DFT results

* amorphous hydrogenated silicon-rich nitride (SiN:H) with 13 atomic percent hydrogen (simulation cell Si52N56H16), reaction Si-Si + HF → Si-F + H-Si of one molecule with one Si-Si bond, at one 2.56 Å bond picked for a low transition state, with the attacked Si bonded to 1 H, 2 N and 1 Si, and the leaving Si to 1 N and 3 Si at angles of 89°, 118° and 126° to the bond: rev-vdW-DF2 on r²SCAN+rVV10 geometries (remark: barely checked against measurements; the glass is a bond-switching model; other bonds change too; probably about 0.2 eV too low, to judge by coupled cluster on molecules; the highest of 4 saddles; a higher saddle may lie on the way) saddle-point energy (isolated molecule + pristine glass taken as zero) 0.34 eV, activation energy E_a from the lowest-energy pre-reaction state at the bond 1.01 eV
* vitreous AlN, reaction Al-N + NH3 → Al-NH2 + H-N of one molecule with one Al-N bond, at one 2.06 Å bond chosen for a low-lying TS, where the attacked Al has 5 N neighbors and the leaving N has 4 Al, at 99°, 116° and 137° to the bond: PBE0-D3(BJ) on r²SCAN+rVV10 geometries (remark: the same calculation in r2SCAN+rVV10 missed its lab check on reaction energies; a learned potential made the glass; other bonds change too; the search is unsure in glasses with a metal) product-state energy with the free molecule plus empty glass as the zero of energy (negative = more stable) -0.01 eV
* α-cristobalite SiO2(101) with 4.9 single silanols per nm², band of the O-H stretch of OH bonded to Si (the lower in wavenumber of 2 such; one mode per cell) at the reacting site after the step Hf-O-H* + HfCl4 → Hf-O-HfCl3* + HCl (earlier: HfCl4 binds at O-H and loses Cl as HCl, then H2O replaces the grafted group's Cl with OH, releasing HCl (three times)), 1.6 nm² cell: PBEsol (remark: such values missed their lab check in r2SCAN+rVV10; the product may have lower forms) ν̃_harm 3593 1/cm
* OH/Pt(111): rev-vdW-DF2 sum of net atomic Bader charges over the adsorbate -0.34 e, work function change upon adsorption at one adsorbate per 1.29 nm² -0.14 eV, highest harmonic wavenumber of the adsorbate 3514 1/cm
* 4H-carborundum in P6_3mc, Cl_C, 4H polytype, charge 0, spin 1/2, on the hexagonal site of C, about Cs symmetry, nucleus: Si with 4 C at 1.88 to 1.91 Å and 1 Si at 2.64 Å, 2.64 Å from the atom with the most spin, mean of 2 alike: PBEsol on HSE06 geometries N↑ − N↓ in the atom's Voronoi cell 0.053 electrons
* monoclinic HfO2(-111) hydroxylated to 2.3 bridged and 2.3 terminal OH groups/nm², C atom (in C6H15O3Si; bonded to 3 H and C; one of 3 alike) of the adsorbed product of the step O-H* + Si(OEt)4 → O-Si(OEt)3* + EtOH, at a coverage of 0.76/nm²: HSE06 ΔSCF on r²SCAN+rVV10 geometries (remark: not checked against measurements; the product may have lower forms) core-level C 1s binding-energy shift (relative to C bonded to 3 H and C in gaseous Si(OEt)4) -0.72 eV
* the gas-phase dissociation LaMe → La + CH3: CCSD(T)//ωB97X-D3(BJ) (remark: not checked against measurements; spin-contaminated; an atom's spin-orbit lowering may be too small) 0 K bond dissociation energy 2.65 eV
* gas-phase protolysis Ir(MeCp)(chd) + HI → Ir(chd)I + MeCpH, MeCpH: 1-methylcyclopentadiene, chd: 1,3-cyclohexadiene: transition-state theory with Eckart tunneling on r²SCAN-D4//ωB97X-D3(BJ) (remark: the same calculation in ωB97M-V missed its lab check on rates) log₁₀[k_∞(100 °C)/(cm³ molec⁻¹ s⁻¹)] -23.1, log₁₀[k_∞(200 °C)/(cm³ molec⁻¹ s⁻¹)] -21.2, log₁₀[k_∞(300 °C)/(cm³ molec⁻¹ s⁻¹)] -19.9, log₁₀[k_∞(400 °C)/(cm³ molec⁻¹ s⁻¹)] -19.0
* non-crystalline InGaZnO4 formed by cooling at 270 kelvin per picosecond, O atom (bonded to 1 In, 1 Ga and 1 Zn; 3.22 Å from the defect) at an O vacancy holding one H (charge +1; as H on metal; the missing O was bonded to 2 In and 1 Zn; nearest metals Zn at 1.9 Å, In at 2.1 Å, In at 2.3 Å, Ga at 3.2 Å and Ga at 3.3 Å): r2SCAN (remark: not checked against measurements; a learned potential made the glass; without the cell's charged background, about 0.2 eV higher per unit of positive charge; with the core hole its sign may differ) O 1s BE shift (initial state only) vs. mean O BE of the defect-free film -0.29 eV, initial-state oxygen 1s core-electron binding energy minus that of the same atom without the defect 0.08 eV
* K adatom on a freestanding 2H-MoSe2 monolayer: r²SCAN+rVV10 (remark: depends on the cell's size; a carrier spreads over the cell; such values missed their lab check) charge-state transition level (+/0) referenced to the VBM 1.23 eV, donor ionization energy (+/0) 0.34 eV, (+1/0) charge transition level relative to the vacuum level -4.35 eV
* t-phase Hf0.5Zr0.5O2 (space group P42/nmc) with 6.25 cation% Ti, on a (001) polar-phase template at -1% epitaxial strain, in its own energetically favored orientation, one Hf15Zr15Ti2O64 quasirandom configuration: r2SCAN (remark: the same calculation in r2SCAN+rVV10 missed its lab check; the tetragonal cell is distorted, and is tetragonal only on average; functionals disagree widely) ⟨ε^S⟩, static relative permittivity 31.7, static ε_zz at fixed strain, z along the film normal and the fourfold axis normal to z 39.1, smallest principal value of ε_r^S (static) 19.6, intermediate principal component of the static permittivity tensor (clamped) 36.4, largest eigenvalue of the static dielectric tensor at fixed strain 39.2
* aqueous [InF3(H2O)4], pentagonal bipyramidal, singlet: B3LYP-D4/C-PCM with no outer waters minimum In–F bond length 2.045 angstrom, length of the longest indium–fluorine bond 2.112 angstrom, shortest bond distance between indium and an aqua ligand 2.357 angstrom, greatest indium–oxygen bond length to an aqua ligand 2.393 angstrom